LAK on r2SCAN geometries predicts that an O atom (of a hydroxyl; neighbours Ga at 1.83 Å (which has 4 O), Zn at 2.01 Å (4 O); H at 0.975 Å; 0.97 Å from the defect) at interstitial H (charge -1; as a hydroxyl; nearest metals Ga at 2.3 Å, Zn at 2.4 Å, In at 2.6 Å, Zn at 2.9 Å and In at 3.0 Å) in a-InGaZnO4 (low density, 4.75 g/cc) (remark: such values missed their lab check; a learned potential made the glass; metals trap two of the electrons, and in HSE06 such forms are almost never as stable as charge +1; the sign means little, as η is near 1) has an oxygen-17 quadrupolar coupling C_Q of -5.37 MHz and a quadrupole asymmetry parameter η of 0.89.